First-principles data

r2SCAN gives stannite Cu2HgGeS4 (+1% biaxial strain in the (110) plane, other dimensions held) a frequency of the lowest Γ-point optical mode (negative values denote imaginary frequencies) of 44.84 cm-1.

PBEsol+D3(BJ) gives LiSr2AsO [P4/mmm, #123] a frequency of the lowest Γ-point optical mode (negative values denote imaginary frequencies) of 76.49 cm-1.

r2SCAN predicts that TaCo3Zn2 [P4/mmm, #123] (remark: doubtful) has a frequency of the lowest Γ-point optical mode (negative values denote imaginary frequencies) of -219.4 cm-1.

SevenNet-0 (machine-learned potential) predicts that LiNi2Sb [Fm-3m, #225] has a frequency of the lowest Γ-point optical mode (negative values denote imaginary frequencies) of 131.3 cm-1.

HSE03 gives BaRh [P63/mmc] a frequency of the lowest Γ-point optical mode (negative values denote imaginary frequencies) of 35.70 cm-1.

HSE06 gives Cr2GaC [R3m, #160] a frequency of the lowest Γ-point optical mode (negative values denote imaginary frequencies) of 134.3 cm-1.

PBEsol gives AgGeTaO5 [C2/c, #15] a frequency of the lowest Γ-point optical mode (negative values denote imaginary frequencies) of -42.66 cm-1, a mean clamped-ion dielectric constant of 4.820 and a zero-frequency electronic refractive index (directional average) of 2.195.

SOGGA11 gives TiCu2Al [F-43m] a frequency of the lowest Γ-point optical mode (negative values denote imaginary frequencies) of 165.8 cm-1.

HSE06 predicts that Ca2Cu2Sn [Cmmm, #65] has a frequency of the lowest Γ-point optical mode (negative values denote imaginary frequencies) of 88.35 cm-1.

r2SCAN predicts that Al2Te3 [Imm2, #44] has a frequency of the lowest Γ-point optical mode (negative values denote imaginary frequencies) of 40.58 cm-1, an orientation-averaged phonon thermal conductivity at 300 K of 6.693 W/m-K and an isotropic average of the lattice thermal conductivity tensor at 300 K in the absence of isotopic disorder of 7.008 W/m-K.

PBEsol predicts that NaNbO3 [P4mm, #99] has a frequency of the lowest Γ-point optical mode (negative values denote imaginary frequencies) of -53.28 cm-1.

HSEsol gives Ca2SF2 [P-3m1, #164] a frequency of the lowest Γ-point optical mode (negative values denote imaginary frequencies) of 160.3 cm-1.

PBEsol gives MoN2 [P63/mmc] (at 20 GPa) a frequency of the lowest Γ-point optical mode (negative values denote imaginary frequencies) of 161.6 cm-1, an orientation-averaged phonon thermal conductivity at 300 K of 168.3 W/m-K, a lattice thermal conductivity κ⊥ (normal to c) at 300 K of 160.4 W/m-K, a lattice contribution to the c-axis thermal conductivity at 300 K of 184.1 W/m-K and an isotropic average of the lattice thermal conductivity tensor at 300 K in the absence of isotopic disorder of 252.5 W/m-K.

PBEsol predicts that ScAlN2 [P4/mmm, #123] (at 4.5 GPa) has a frequency of the lowest Γ-point optical mode (negative values denote imaginary frequencies) of 211.5 cm-1.

SevenNet-0 (machine-learned potential) predicts that Li2RhSb [F-43m, #216] has a frequency of the lowest Γ-point optical mode (negative values denote imaginary frequencies) of 131.4 cm-1.

r2SCAN predicts that ZnAl2SnBi4 [I-42m, #121] has a frequency of the lowest Γ-point optical mode (negative values denote imaginary frequencies) of 37.67 cm-1.